First-principles data

r²SCAN+rVV10 gives the etch step *Ti + *OH + HF(g) + H2O(g) → *Ti-F + H2O(g) + H2O(g) (HF turning OH into H2O, with H2O as the proton's relay) on hydroxylated anatase TiO$_{2}$(001) bearing 4.7 terminal OH groups per nm² (1.28 nm² surface cell) a ΔZPE of activation from the adsorbed state of -0.01 eV, a zero-point correction to the apparent activation barrier, measured from the separated reactants of 0.16 eV and a zero-point vibrational energy correction to the coadsorption energy of both reactants before reaction of 0.17 eV.
r²SCAN+rVV10 predicts that the ligand transfer F* + BCl3 → Cl* + BFCl2, which hands Cl to a top La atom (originally bonded to 9 F) on LaF$_{3}$(0001) surface (1.33 nm² surface cell) has a ΔZPE of activation from the adsorbed state of -0.01 eV, a zero-point correction to the apparent activation barrier, measured from the separated reactants of 0.03 eV, a ZPE correction to the adsorption energy before reaction of 0.04 eV and a zero-point vibrational energy correction to the overall reaction energy, separated reactants to separated products of 0.03 eV.
r²SCAN+rVV10 gives the reaction O-H* + O-AlMe(OiPr)* → (O)2Al(OiPr)* + CH4 (later ligand exchange; following O-H* + AlMe2(OiPr) → O-AlMe(OiPr)* + CH4; the grafted Al is bonded to two O of the surface) on amorphous InGaZnO$_{4}$ with 6.9 OH groups per square nanometer (1.16 nm² surface cell) (remark: one patch of a glass that a learned potential made) a ΔZPE‡ of -0.03 eV and a zero-point energy correction to the reaction energy to the separated products of -0.04 eV.
r²SCAN+rVV10 predicts that the etch step (*O)3SiF + HCl(g) + H2O(g) → (*O)2SiClF + *OH + H2O(g) (HCl breaking the Si-O back bond, with H2O as the proton's relay) on α-cristobalite SiO$_{2}$(101) surface with 4.9 single silanols/nm² (1.63 nm² surface cell) (remark: a lower adsorbed state, with the proton already passed, may exist) has a ZPE correction to E$_{a}$ (adsorbed state → TS) of 0.04 eV.
r²SCAN+rVV10 predicts that the reaction H* + H* → H2(g) (recombinative desorption) at neighbouring atoms of two dimers in one row (Si-H and Si-H) on otherwise clean silicon (001)-2×1 surface with one arsenic atom just beneath the site (2.36 nm² surface cell) (remark: a bare dimer is flat rather than buckled in some state; its electronic state is in doubt) has a ΔZPE‡ of -0.09 eV.
r²SCAN+rVV10 gives the reaction GeH4(g) + Cl* → H* + GeH3Cl(g) (exchange with a surface group; the two bonds swap partners) at a surface Ge atom on Cl-passivated Ge(110) (1.36 nm² surface cell) (remark: includes the strain of a crowded layer) a zero-point vibrational energy (ZPVE) correction to the barrier height, measured from the adsorbed state of -0.01 eV, a ΔZPE of the transition state relative to the separated reactants of 0.01 eV, a ZPE correction to the adsorption energy of the unreacted adsorbed state of 0.02 eV and a zero-point vibrational energy (ZPVE) correction to the reaction energy between separated reactants and separated products of 0.02 eV.
r²SCAN+rVV10 predicts that the etch step (*Si)2(*SiH)SiF + HF(g) → (*Si)2SiF2 + *SiH2 (HF breaking the Si-Si dimer bond; biaxially strained by +2%) on Si(100)-(2×1), with one H on each dimer atom (1.23 nm² cell) has a ZPE correction to E$_{a}$ (adsorbed state → TS) of -0.10 eV, a ZPE(TS) − ZPE(separated reactants) of -0.03 eV, a zero-point energy correction to the adsorption energy prior to reaction of 0.07 eV and a ΔZPE of reaction, from isolated reactants to product of 0.03 eV.
r²SCAN+rVV10 gives the reaction GeH4(g) → GeH3* + H* (dissociative adsorption; GeH3 goes to the C atom and H to the Si atom) at an atom of a step's edge and the lower terrace's nearest (bare C and bare Si) on otherwise H-terminated 4H-SiC(0001) with bilayer steps (2.62 nm² surface cell) a zero-point vibrational energy (ZPVE) correction to the barrier height, measured from the adsorbed state of -0.03 eV, a ΔZPE of the transition state relative to the separated reactants of -0.02 eV, a ZPE correction to the adsorption energy of the unreacted adsorbed state of 0.01 eV and a ΔZPE of reaction (separated reactants → product) of 0.13 eV.
r²SCAN+rVV10 gives the etch step *MoBr2 + *Br → MoBr3(g) (the Mo is an adatom, and takes Br from the terrace) on Mo(110) with 3.6 Br per nm² on its terrace (1.12 nm² cell) (remark: other bonds change too) a zero-point energy correction to the barrier height of -0.01 eV.
r²SCAN+rVV10 predicts that the reaction H* + H* → H2(g) (recombinative desorption) at two top atoms that surface each other across a trough (Ge-H and Sn-H) on H-passivated Ge(110) (1.36 nm² surface cell) has a ΔZPE‡ of -0.06 eV and a zero-point energy correction to the reaction energy to the separated products of -0.12 eV.
r²SCAN+rVV10 predicts that the etch step *Al + *OH + HBr(g) → *Al-Br + H2O(g) (HBr turning OH into H2O; once the site has reacted with 1 HBr) on bare α-Al2O3(0001) (1.37 nm² cell) has a ZPE correction to E$_{a}$ (adsorbed state → TS) of -0.02 eV, a ZPE(TS) − ZPE(separated reactants) of 0.02 eV, a zero-point energy correction to the adsorption energy prior to reaction of 0.04 eV and a zero-point contribution to ΔE$_{rxn}$ from separated reactants to separated products of 0.02 eV.
r²SCAN+rVV10 gives the etch step *Al + *NH2 + HF(g) + H2O(g) → *Al-F + H2O(g) + NH3(g) (HF turning NH2 into NH3, with H2O as the proton's relay) on (0001)-oriented AlN whose top aluminum layer is 75% NH$_{2}$-capped and 25% NH$_{3}$-capped (1.00 nm² surface cell) (remark: the polar slab has an unscreened field) a zero-point correction to the activation barrier (from an intermediate) of 0.03 eV, a ZPE(TS) − ZPE(separated reactants) of 0.27 eV, an E$_{coads}$(with ZPE) − E$_{coads}$(without ZPE) for both molecules before reaction of 0.18 eV and a zero-point contribution to ΔE$_{rxn}$ from separated reactants to separated products of 0.01 eV.
r²SCAN+rVV10 predicts that the reaction AsH3(g) → AsH2* + H* (dissociative adsorption; AsH2 goes to the Si atom and H to the Ge atom) at the two atoms of one dimer (bare Si and bare Ge) on hydrogen-passivated (2×1) reconstruction of the silicon (001) surface, outside the reaction site (2.36 nm² surface cell) has a zero-point vibrational energy (ZPVE) correction to the barrier height, measured from the adsorbed state of -0.09 eV, a ΔZPE of the transition state relative to the separated reactants of -0.01 eV, a ZPE correction to the adsorption energy of the unreacted adsorbed state of 0.08 eV and a ΔZPE of reaction (separated reactants → product) of 0.06 eV.
r²SCAN+rVV10 gives the reaction O-H* + Hf(NEtMe)4 → O-Hf(NEtMe)3* + HNEtMe (first ligand exchange) on hydroxylated β-Ga2O3(010), with 5.8 terminal OH and 5.8 bridging OH per nm² (1.37 nm² cell) a zero-point vibrational energy (ZPVE) correction to the barrier height, measured from the adsorbed state of -0.09 eV, a ΔZPE of the transition state relative to the separated reactants of -0.08 eV, a ZPE correction to the adsorption energy of the unreacted adsorbed state of 0.02 eV and a zero-point vibrational energy (ZPVE) correction to the reaction energy between separated reactants and separated products of 0.04 eV.
r²SCAN+rVV10 predicts that the ligand transfer Cl* + Hacac → acac* + HCl, which hands acac to a top Cu atom (originally bonded to 3 Cl) on CuCl(110) surface (1.60 nm² surface cell) (remark: the whole slab distorted, so it may not be the real surface) has a ΔZPE of activation from the adsorbed state of -0.16 eV, a zero-point correction to the apparent activation barrier, measured from the separated reactants of -0.14 eV and a ZPE correction to the adsorption energy before reaction of 0.03 eV.
r²SCAN+rVV10 predicts that the reaction H* + H* → H2(g) (recombinative desorption) at neighbouring atoms of two dimers in one row (Si-H and Si-H) on H/Si(001)-(2×1) with one Sn atom at the nearest like surface site not directly bonded to the active site (2.36 nm² surface cell) has a ΔZPE‡ of -0.10 eV and a zero-point energy correction to the reaction energy to the separated products of -0.16 eV.
r²SCAN+rVV10 gives the reaction OMe* + H* → MeOH (ligand's removal by adsorbed hydrogen; following MeOH → OMe* + H*) on clean Ir(111) (1.02 nm² surface cell) a ZPE correction to E$_{a}$ (initial state of the path as reference) of -0.05 eV and a zero-point energy correction to the reaction energy to the separated products of 0.14 eV.
r²SCAN+rVV10 gives the etch step (*O)SiF3 + HF(g) → *OH + SiF4(g) (HF breaking the last Si-O back bond; once the site has reacted with 2 HF; the site also has a dative bond to *NH2) on amorphous Si$_{2}$N$_{2}$O with surface concentrations [NH$_{2}$] = 1.7 nm⁻², [OH] = 3.4 nm⁻² and [NH] = 3.4 nm⁻² (at the Si that starts bonded to F at 1.64, F at 1.64, F at 1.67, N at 1.75 and O at 1.77 Å, whose 1.77 Å bond breaks, 1.18 nm² cell) (remark: one patch of a glass that a learned potential made; one site of one small amorphous model; the reference surface relaxed to a lower form; the saddle covers only a later part of the step; the surface is metastable, as it has a lower form) a ZPE correction to E$_{a}$ (adsorbed state → TS) of -0.05 eV and a ZPE(TS) − ZPE(separated reactants) of 0.03 eV.
r²SCAN+rVV10 gives the reaction SiH2Cl2(g) → SiH2Cl* + Cl* (dissociative adsorption) at the two atoms of one dimer (bare Si and bare Si) on otherwise H-covered Si(001)-2×1, with one Sb atom just under the site (2.36 nm² cell) a zero-point vibrational energy (ZPVE) correction to the barrier height, measured from the adsorbed state of -0.01 eV, a ΔZPE of the transition state relative to the separated reactants of 0.01 eV, a ZPE correction to the adsorption energy of the unreacted adsorbed state of 0.01 eV and a ΔZPE of reaction (separated reactants → product) of 0.02 eV.
r²SCAN+rVV10 gives the etch step *CuF + *F → CuF2(g) (the Cu is an adatom, and takes F from the terrace) on Cu(100) bearing 8.9 terrace F per nm² (1.01 nm² surface cell) (remark: the saddle may be that of another motion) a zero-point energy correction to the barrier height of 0.00 eV.
r²SCAN+rVV10 gives the reaction Zn(CH3)2(g) → ZnCH3* + CH3* (dissociative adsorption; ZnCH3 goes to the As atom and CH3 to the Ga atom) at two bonded surface atoms (bare Ga and bare As) on unpassivated clean GaAs(110) surface (1.35 nm² surface cell) a zero-point vibrational energy (ZPVE) correction to the barrier height, measured from the adsorbed state of 0.00 eV, a ΔZPE of the transition state relative to the separated reactants of 0.03 eV, a ZPE correction to the adsorption energy of the unreacted adsorbed state of 0.03 eV and a ΔZPE of reaction (separated reactants → product) of 0.06 eV.
r²SCAN+rVV10 gives the etch step CH3F(g) → CH3 (on 1 O) + F (on 2 In) (CH3F breaking its C-F bond) on clean bixbyite In$_{2}$O$_{3}$(111) surface (1.78 nm² surface cell) a ZPE correction to E$_{a}$ (adsorbed state → TS) of -0.08 eV, a ZPE(TS) − ZPE(separated reactants) of -0.04 eV, a zero-point energy correction to the adsorption energy prior to reaction of 0.04 eV and a ΔZPE of reaction, from isolated reactants to product of 0.05 eV.
r²SCAN+rVV10 gives the reaction H* + H* → H2(g) (recombinative desorption) at the two atoms of one dimer (Si-H and Si-H) on otherwise clean Si(001)-2×1 with one P atom in the nearest top site of the same kind that isn't bonded to the site (2.36 nm² surface cell) a ΔZPE‡ of -0.10 eV and a zero-point energy correction to the reaction energy to the separated products of -0.16 eV.
r²SCAN+rVV10 predicts that the reaction Ru(chd)(CO)3 → Ru(chd)(CO)2* + CO (neutral ligand's displacement; chd = 1,3-cyclohexadiene) on β-Si3N4(0001) with 6.0 NH2 and 6.0 NH per nm² (1.50 nm² cell) has a zero-point vibrational energy (ZPVE) correction to the barrier height, measured from the adsorbed state of -0.04 eV, a ΔZPE of the transition state relative to the separated reactants of -0.04 eV, a ZPE correction to the adsorption energy of the unreacted adsorbed state of 0.00 eV and a zero-point vibrational energy (ZPVE) correction to the reaction energy between separated reactants and separated products of -0.04 eV.
r²SCAN+rVV10 gives the reaction AsH3(g) → AsH2* + H* (dissociative adsorption; AsH2 goes to the Ga atom and H to the Si atom) at the two atoms of one dimer (bare Si and bare Ga) on clean Si(001)-2×1 (2.36 nm² cell) (remark: the adsorbed state is at another site) a zero-point vibrational energy (ZPVE) correction to the barrier height, measured from the adsorbed state of -0.13 eV and a ZPE correction to the adsorption energy of the unreacted adsorbed state of 0.07 eV.
r²SCAN+rVV10 predicts that the etch step *OH + *OH → *O + H2O(g) (H2O forming from OH and a neighbouring OH; once the site has reacted with 2 HCl) on bare MgO(100) (1.41 nm² cell) (remark: the initial surface may have a lower form; the saddle covers only a later part of the step) has a zero-point correction to the activation barrier of -0.03 eV.
r²SCAN+rVV10 gives the reaction N-H* + MoO2Cl2 → N-MoO2Cl* + HCl (first ligand exchange) on aminated monoclinic HfO2(001), with 3.8 bridging NH2 and 3.8 bridging OH per nm² (1.06 nm² surface cell) a zero-point vibrational energy (ZPVE) correction to the barrier height, measured from the adsorbed state of -0.16 eV, a ΔZPE of the transition state relative to the separated reactants of -0.13 eV, a ZPE correction to the adsorption energy of the unreacted adsorbed state of 0.03 eV and a zero-point vibrational energy (ZPVE) correction to the reaction energy between separated reactants and separated products of -0.15 eV.
r²SCAN+rVV10 predicts that the ligand transfer F* + SnCl4 → Cl* + SnFCl3, which hands Cl to a top Zn atom (originally bonded to 4 F and 1 O) on fluorinated wurtzite ZnO(10$\bar{1}$0) with 11.9 F/nm² (1.34 nm² surface cell) (remark: the surface is metastable, as it has a lower form) has a ΔZPE of activation from the adsorbed state of 0.00 eV, a zero-point correction to the apparent activation barrier, measured from the separated reactants of 0.02 eV, a ZPE correction to the adsorption energy before reaction of 0.03 eV and a zero-point vibrational energy correction to the overall reaction energy, separated reactants to separated products of 0.00 eV.
r²SCAN+rVV10 predicts that the etch step *Pt + *Cl → PtCl(g) (the Pt is an adatom, and takes Cl from the terrace) on Pt(111) bearing 0.9 terrace Cl per nm² (1.07 nm² surface cell) (remark: its electronic state is in doubt; the saddle may be that of another motion) has a zero-point energy correction to the barrier height of -0.01 eV.
r²SCAN+rVV10 predicts that the reaction SiH3* → SiH2* + H* (further dissociation; following SiH4 → SiH3* + H*; the grafted Si is bonded to three Rh of the surface) on bare Rh(111) (0.99 nm² cell) (remark: a ligand had already left the adsorbed group, unlike in the equation; r2SCAN+rVV10's magnetism here may be an artefact; the starting fragment isn't quite the equation's) has a ΔZPE‡ of -0.08 eV and a change in zero-point energy on reaction of -0.05 eV.
r²SCAN+rVV10 predicts that the etch step *Ti + *NH2 + HF(g) → *Ti-F + NH3(g) (HF turning NH2 into NH3; once the site has reacted with 2 HF) on clean (100) surface of TiN (1.16 nm² surface cell) (remark: its electronic state is in doubt; the saddle covers only a later part of the step) has a change in activation energy on including zero-point energy, with the barrier taken from the path's initial configuration of -0.03 eV and a zero-point correction to the apparent activation barrier, measured from the separated reactants of 0.12 eV.
r²SCAN+rVV10 predicts that the reaction Si (adatom) + Al (top layer) → Si (top layer) + Al (adatom) (an adatom's exchange into the top layer) on unpassivated clean AlAs(110) surface (1.36 nm² surface cell) (remark: a structure isn't fully relaxed) has a ΔZPE‡ of -0.02 eV.